DFT results

Calculations on Bi on Al's site in wurtzite AlN (P63mc) with DD-RSH-CAM yield a no-phonon line energy for hole trapping by the defect in charge state 0 of 3.34 eV, a Franck–Condon relaxation energy on hole trapping by the 0 charge state of 0.73 eV, an average phonon energy ⟨ħω⟩ for hole trapping at a defect of charge 0 of 70 meV, a lower bound on the electron–phonon coupling strength (Huang–Rhys S) for hole capture at defect charge 0 of 10.4, a classical barrier for nonradiative hole capture in charge state 0 of 2.31 eV and a PL band maximum ħω_max for radiative capture of a VBM hole in charge state 0 of 2.60 eV.
Calculations on arsenic replacing tin in rutile tin(IV) oxide (P42/mnm, tetragonal) with DD-RSH-CAM yield a closest arsenic–oxygen distance, charge state +1 of 1.87 angstrom and an As displacement from the ideal lattice site, charge state +1 of 0.00 angstrom.
Calculations on B on Mg's site next to Ti on Mg's site in MgO (Fm-3m) (charge +2, C1 but nearly Cs symmetry, local vibrational mode: the highest of 4) with r²SCAN (remark: its lab check passed, but had no case like this) yield a harmonic vibrational frequency shift on substituting ¹⁰B for the defect's ¹¹B of 42.1 cm-1.
Calculations on arsenic replacing oxygen in zinc monoxide (ZnO) (charge 0, 1 unpaired e⁻, defect conc. 1E20/cm³) with r2SCAN + T-matrix and Boltzmann transport (remark: this method missed its lab check; leaves out scattering by the defect's spin or reorientation; the longest shear waves are probably too slow) yield an average phonon-defect relaxation rate 1/τ at 0.5 THz, mass mismatch only of 0.010 ns⁻¹ and an average phonon-defect relaxation rate 1/τ at 1 THz, mass mismatch only of 0.16 ns⁻¹.
Calculations on one impact of a neutral 25 eV Ar atom on F/Si(100) at a coverage of 13.5 atoms/nm² (starting from the clean p(2×2) buckled-dimer surface) (incident along the normal, on a line that passes 1.99 Å from F 0.9 Å above the top and 1.23 Å from F 0.2 Å below the top, slab at 0 K, depths below the host's highest atom, negative above it) with r2SCAN molecular dynamics (remark: one trajectory, not a mean) yield a projectile KE after 1.2 fs of 25.02 eV, a projectile KE after 7.1 fs of 24.98 eV, a projectile KE after 13 fs of 24.61 eV, a projectile KE after 19 fs of 23.04 eV, a projectile KE after 25.4 fs of 18.66 eV and a projectile KE after 28.2 fs of 16.41 eV.
With B3LYP-D4/C-PCM with no outer waters, we obtain for the water-solvated dianion C2H6O7P2²⁻ (singlet, protonated at alcohol O and phosphoryl O ×2; ligand, in any protonation state: 1-hydroxyethane-1,1-diphosphonate) a max. harmonic vib. freq. of 3768 cm-1.
With r²SCAN, we obtain for oxygen vacancy near the a-Al2O3/a-SiO2 interface (0.5 Å from interface 2 in a-Al2O3, coordinated by 3 Al) (remark: one site in one model; shallow levels aren't counted; includes a wider rearrangement of the stack; a lower structure may be missing) a q(EF = E_VBM), a-Al2O3 of 2 e and a thermodynamically stable charge state for EF at the a-Al2O3 CBM of 0.00 e.
Calculations on the coincidence interface of tetragonal MoSi2(110) with N-terminated wurtzite AlN(000-1) (4:9 heterointerface supercell, azimuthal angle 0.1°, misfit strain of -2.8% and -3.1% accommodated in AlN) with r²SCAN (remark: an idealized interface; a lower structure may exist) yield a shortest distance between molybdenum and aluminum atoms on opposite sides of the interface of 3.15 angstrom, a shortest distance between molybdenum and nitrogen atoms on opposite sides of the interface of 2.15 angstrom, a shortest distance between silicon and aluminum atoms on opposite sides of the interface of 2.70 angstrom and a shortest distance between silicon and nitrogen atoms on opposite sides of the interface of 1.78 angstrom.